Ca3SiN3F (C2/c) / r²SCAN / band gap pressure coefficient 44.0 meV/GPa / computed derivative of the band gap with respect to ln V -4.22 eV / computed a_V (lowest direct gap) -4.92 eV / inverse volume compressibility 96.0 GPa
HgCd2Se3 (Cc) / r2SCAN+rVV10 / band gap pressure coefficient 34.9 meV/GPa / computed derivative of the band gap with respect to ln V -1.88 eV / computed a_V (lowest direct gap) -1.88 eV / inverse volume compressibility 53.9 GPa